Calculated properties

HSE06 gives CaCu5-type LaCu₅ (r2SCAN structure) a ballistic conductance per unit area across the (0001) plane of 0.929 ×10¹⁵ S/m², a ballistic conductance per unit area across the (101̄0) plane of 0.574 ×10¹⁵ S/m², a ballistic conductance per unit area across the (112̄0) plane of 0.582 ×10¹⁵ S/m² and a ballistic conductance per unit area across the (101̄1) plane of 0.849 ×10¹⁵ S/m².

LDA + Kubo-Greenwood on PBEsol geometries predicts that randomly placed Si vacancies in NiSi (Pnma) (6.2 per 100 lattice sites, or 12% of the Si sites, atoms at rest, averaged over directions) (remark: not checked against measurements; many defects may have changed form on relaxing; a cell changed shape, which a film might not allow) has a ρ_res of 86.3 μΩ·cm and a residual resistivity per unit defect concentration of 14 μΩ cm per % of sites.

r²SCAN+rVV10 gives adsorbed HCl on a bare β-Si₃N₄ (101̄0) surface (coverage 0.76 per nm², intact) (remark: at best metastable, as a reacted form is lower in r2SCAN+rVV10) an energy cost of deforming the surface to its adsorbed geometry of 0.19 eV, a distortion energy of the adsorbate, E_dist,ads of 0.01 eV, an E_int between the deformed adsorbate and surface of -0.86 eV, a ΔEc,nl on adsorption (nonlocal dispersion term) of -0.12 eV, a ΔZPE_ads of 0.06 eV and a highest adsorbate harmonic frequency of 2758 cm⁻¹.

transition-state theory on optB88-vdW//r²SCAN+rVV10 (no better than guessing on published processes) predicts that the initial uptake of HfCl4 after the inhibitor (dimethylamino)trimethylsilane (100 Pa; a full layer wherever it stays) on clean Cu(111) compared with amorphous Al₂O₃ with an OH density of 7.2 nm⁻² (precursor at 10 Pa) (remark: r2SCAN+rVV10 missed its lab check on sticking probabilities; first steps on ideal surfaces, not a film's selectivity; one patch of a glass that a learned potential made; the limits are for a further step that takes 1 s or no time; the slab has a lower form; this approach missed its lab check on selectivity) has a lower limit of log10 of the uptake-rate ratio Cu(111)/Al₂O₃ at 150 °C of -4.0 and an upper bound on log10 of the uptake-rate ratio, Cu(111) to Al₂O₃, at 150 °C of 4.0.

rev-vdW-DF2 gives cyclo-CCH(O)CHCHCHCH₂_ads at the Rh(211) surface a d_min(O–Rh), adsorbate O to surface Rh of 2.06 angstrom, a d_min(C–Rh), adsorbate C to surface Rh of 2.02 angstrom, a d(O–C) in the adsorbate of 1.43 angstrom and a d_max(C-C) within the adsorbate of 1.53 angstrom.

r²SCAN ΔSCF on r²SCAN+rVV10 geometries gives a Hf atom (in Cl3Hf; bonded to 3 Cl, and to 3 O of the surface) of the adsorbed product of the step O-H* + HfCl4 → O-HfCl3* + HCl on Si(111), with one OH on each top Si atom (coverage 0.87 per nm²) (remark: not checked against measurements; an idealized termination; the product may have lower forms; less sure for a transition metal in a compound) an initial-state contribution to the Hf 4f7/2 core-level shift relative to Hf bonded to 4 Cl in gas-phase HfCl₄ of -1.42 eV.

LAK on r²SCAN geometries predicts that an O atom (bonded to 2 In and 1 Zn; 3.13 Å from the defect) at an O vacancy holding one H (charge -1; as H on metal; the missing O was bonded to 2 In and 1 Zn; nearest metals In at 1.4 Å, In at 2.4 Å, Zn at 2.6 Å, Ga at 3.1 Å and In at 3.7 Å) in underdense amorphous InGaZnO₄ of density 4.75 g/cm³ (remark: such values missed their lab check; a learned potential made the glass; metals trap two of the electrons, and in HSE06 such forms are almost never as stable as charge +1) has a ¹⁷O quadrupole coupling constant (C_Q) of 3.84 MHz.

ωB97M-V//ωB97X-D3(BJ) gives the gas-phase ion-pair formation e⁻ + InMe2(nBu) → InMe(nBu)⁺ + CH3⁻ + e⁻ (remark: not checked against measurements) a thermodynamic threshold energy at 0 K of 8.22 eV.

detailed balance with unit sticking on rev-vdW-DF2 predicts that AlH₂F adsorbed on the W(110) surface (remark: this method missed its lab check on binding energies; some starts fell apart, so it may be short-lived) has a log10(kd/s⁻¹) for desorption at 200 °C of -17.7, a log10(kd/s⁻¹) for desorption at 300 °C of -11.8 and a log10(kd/s⁻¹) for desorption at 400 °C of -7.7.

LDA gives antipolar orthorhombic (Pbca) Hf₀.₅Zr₀.₅O₂ doped with 6.25 cat.% La, charge-compensated by oxygen vacancies on 1.56% of the O sites (clamped to the polar phase's (001) plane at -3% biaxial strain, in its own lowest orientation, one quasi-random Hf15Zr15La2O63 cell) (remark: not checked against measurements) a calculated bandgap (counting any defect levels) of 3.57 eV.

r²SCAN+rVV10 gives the removal of one surface atom as SiF3(g) on initially bare Si0.5Ge0.5(100), with buckled dimers (p(2×2)), after adsorbing 6.5 F per nm² (1.23 nm² cell) (remark: not checked against measurements; a rebuilt layer, which a real surface needn't reach; an upper bound; one random arrangement of the alloy) an E_rem, lowest value among the sites found, any ligands sourced from the surface of 3.00 eV.

DD-PBE0 on HSE06 geometries predicts that a Cu dopant on a Zn site complexed with an interstitial H atom in zincite (ZnO) (charge +1, spin 1/2, about Cs symmetry, nucleus: Zn with 4 O at 1.96 to 1.98 Å, 3.37 Å from the atom with the most spin, mean of 2 alike) has a ⁶⁷Zn quadrupolar coupling constant CQ of 5.76 MHz and a ∫(ρ↑ − ρ↓) dV over the atom's Voronoi cell of 0.000 electrons.

ωB97M-V//ωB97X-D3(BJ) gives the gas-phase dissociation Ge(OH)(dmamp)⁻ (rearranged) → Ge(dmamp)⁻ (rearranged) + OH (dmamp: 1-dimethylamino-2-methyl-2-propoxo) (remark: not checked against measurements; the ion is at best metastable; a dipole-bound anion wouldn't show in this basis) an E_diss at 0 K of 3.99 eV.

rev-vdW-DF2//r²SCAN+rVV10 predicts that the reaction [C2H5O]* + MoO2Cl2 → Cl* + [C2H5O]MoO2Cl at a full inhibitor layer of ethanol (bound by EtOH + OH* → C2H5O* + H2O; 3.4 per nm²), less one molecule per cell, on amorphous WO₃ with 4.1 OH/nm² (model of the native oxide on W) (1.46 nm² cell) (remark: not checked against measurements; one patch of a glass that a learned potential made) has a reaction energy from the separated reactants to the adsorbed products of -0.33 eV and a reaction energy between isolated reactants and isolated products of 0.31 eV.

r²SCAN+rVV10 predicts that a 2-atom Co cluster on graphene (unreacted with the surface) (remark: this method missed its lab check) has an energy of the heaped or upright form less the flat-lying form of -0.55 eV.

LAK on r²SCAN geometries gives a Ga atom (bonded to 6 O; to 5 O without the defect; 3.37 Å from the defect) at interstitial H (charge -1; as H on metal; nearest metals Zn at 1.7 Å, Ga at 1.9 Å, Ga at 2.5 Å, Ga at 2.8 Å and Zn at 3.1 Å) in a-InGaZnO (In:Ga:Zn = 1:2:1) (remark: such values missed their lab check; a learned potential made the glass; usually not the lowest form at this charge; includes a lasting rearrangement of the glass) a ⁷¹Ga C_Q of -7.8 MHz.

r²SCAN+rVV10 gives the reaction Si-N + CH3OH → Si-OCH3 + H-N of one molecule with one Si-N bond in amorphous SiCN:H dielectric whose H atomic fraction is 39% (represented by Si₃₆N₂₂C₂₈H₅₄) (at one 1.75 Å bond picked for a low transition state, with the attacked Si bonded to 1 H and 3 N, and the leaving N to 3 Si at angles of 113° and 122° to the bond) (remark: the glass is a bond-switching model) a zero-point contribution to the precursor-state energy (referenced to the gas-phase molecule and pristine glass) of 0.02 eV and a zero-point energy correction to the reaction energy (relative to the free gas and the empty glass) of 0.06 eV.

CCSD(T)//ωB97X-D3(BJ) predicts that the gas-phase dissociative ionization e⁻ + hmds → (CH3)2SiNSi(CH3)3 + CH3⁺ + 2 e⁻ (parent molecule: bis(trimethylsilyl)aminyl radical) (remark: not checked against measurements) has a thermodynamic threshold energy at 0 K of 11.33 eV.

B2GP-PLYP-D3(BJ)//ωB97X-D3(BJ) predicts that the gas-phase dissociation IrCp(C2Me2)(CO) → Ir(C2Me2)(CO) + Cp (C2Me2: 2-butyne) (remark: not checked against measurements) has a bond dissociation energy (BDE) at 0 K of 4.06 eV.

HSE06-D3(BJ)//r²SCAN+rVV10 predicts that the etch step (*O)SiF3 + H2O(g) + H2O(g) → *OH + H2O(g) + SiF3(OH)(g) (H2O breaking the last Si-O back bond, with a second H2O as the proton's relay; once the site has reacted with 2 HF) on OH-terminated amorphous SiO₂ (4.1 OH nm⁻²) (at the Si that starts bonded to F at 1.56, F at 1.57, F at 1.57 and O at 1.60 Å, whose 1.60 Å bond breaks, 1.45 nm² cell) (remark: r2SCAN+rVV10 missed its lab check on barriers; one patch of a glass that a learned potential made; one site of one small amorphous model; the surface is metastable, as it has a lower form) has an energy barrier from the adsorbed reactants to the transition state of 0.75 eV, a transition-state energy relative to the separated reactants of -0.42 eV, an E(TS) − E(adsorbed products) of 0.31 eV and an effective barrier (largest energy rise from an earlier to a later state along the pathway, including desorption) of 1.32 eV.

transition-state theory on HSE06-D3(BJ)//r²SCAN+rVV10 gives the reaction [C2H5S2]* + MoO2Cl2 → Cl* + [C2H5S2]MoO2Cl at a full inhibitor layer of 1,2-ethanedithiol (bound by ethanedithiol + OH* → C2H5S2* + H2O; 2.7 per nm²) on amorphous Al₂O₃ surface with an OH density of 7.2 nm⁻² (1.11 nm² cell, gas at 10 Pa) (remark: not checked against measurements; in the adsorbed product the ligand only bridges to the surface; one patch of a glass that a learned potential made; the separated products may be too high; the slab has a lower form; with estimated vibrations) a −kB d ln k_des/d(1/T) of the gaseous product at 400 °C of 1.44 eV and a log10 of the rate coefficient for desorption of the gaseous product in s⁻¹ at 400 °C of 9.3.

PBE0-D3(BJ)//ωB97X-D3(BJ) gives the product complex of the gas-phase reaction Hf(N(CH3)2)3Cp + HOSiH2OSiH2OH → Hf(OSiH2OSiH2OH)(N(CH3)2)2Cp + HN(CH3)2 (singlet; second reactant: a molecular model of a pair of neighbouring silanols; surface modeled: silica) (remark: not checked against measurements) a H(298 K) − ΣH(free reactants, 298 K) of -173.3 kJ/mol.

HSE06 gives Mg and Ge co-doped wurtzite AlN (4.17% and 4.17% of cation sites, respectively) (stress-free, one quasi-random Al44Mg2Ge2N48 cell, single domain) (remark: the same calculation in r2SCAN+rVV10 missed its lab check) a 33 component of the piezoelectric strain tensor d of 5.3 pm/V, a 31 component of the piezoelectric strain tensor d of -2.2 pm/V, a 15 component of the piezoelectric strain tensor d of -2.7 pm/V and a film piezoelectric modulus d33,f under substrate clamping, along c of 4.03 pm/V.

PBE0-D3(BJ)//ωB97X-D3(BJ) gives dissociative electron capture by gaseous WOCl to give WCl + O⁻ (remark: not checked against measurements) a thermodynamic threshold energy at 0 K of 5.97 eV.